Computed values

According to HSE06 ΔSCF on r2SCAN geometries, an O atom (neighbours Ga at 1.83 Å (which has 4 O), Ga at 1.86 Å (3 O), Zn at 1.97 Å (4 O); 3.02 Å from the defect) at an O vacancy (charge 0; the missing O was bonded to 1 In, 1 Ga and 1 Zn; nearest metals Zn at 1.3 Å, Ga at 2.0 Å, In at 2.4 Å, Ga at 3.2 Å and Ga at 3.5 Å) in a-InGaZnO₄ cooled at a rate of 270 × 10¹² K/s (remark: not checked against measurements; a learned potential made the glass) has an O 1s XPS binding energy shift vs. the mean over O atoms in the defect-free film of 0.45 eV.
At the r2SCAN ΔSCF on r2SCAN+rVV10 geometries level, an O atom (in C2H8HfInO3; bonded to H and Hf; accepting an H bond from O) of the adsorbed product of the step Hf-O-H* + InMe3 → Hf-O-InMe2* + CH4 (earlier: HfCl4 binds at O-H and loses Cl as HCl, then H2O replaces the grafted group's Cl with OH, releasing HCl (three times)) on (101)-oriented α-cristobalite SiO₂ with a single-silanol surface concentration of 4.9 × 10¹⁴ cm⁻² (surface coverage 0.61 nm⁻²) (remark: not checked against measurements; the product may have lower forms) shows a XPS chemical shift of O 1s vs. O bonded to 2 H in H₂O(g) of -2.22 eV, a ΔBE_initial(O 1s) vs. O bonded to 2 H in H₂O(g) of 0.35 eV and a final-state relaxation contribution to the O 1s chemical shift from oxygen bonded to 2 hydrogen atoms in the free H₂O molecule of -2.57 eV.